{"compound": "alpha-cristobalite SiO2 (101) surface carrying 4.9 × 10¹⁴ single silanols/cm²", "system": "band of the symmetric Hf-O stretch of O bonded to C and Hf (one mode per cell) at the reacting site after the step O-Hf(OMe)3* → O-HfH(OMe)2* + H2C=O (earlier: Hf(OMe)4 monomer binds at O-H and loses OMe as MeOH), 1.6 nm² cell", "method": "PBEsol", "remark": "not checked against measurements; another conformer than in r2SCAN+rVV10; the product may have lower forms; less sure, as it couples to atoms that were held", "IIR per cell (E ⊥ surface) [km/mol]": 11}